formula	symmetry	method	Curie temp. [K]	mean-field transition temperature TMF [K]	Curie–Weiss temperature [K]	magnon bandwidth [meV]
EuSn2Br6	R-3m	r2SCAN+U	3.2	6.6	6.6	0.73
CrZn₂Al₈	C2/m	r2SCAN	400	534	534	196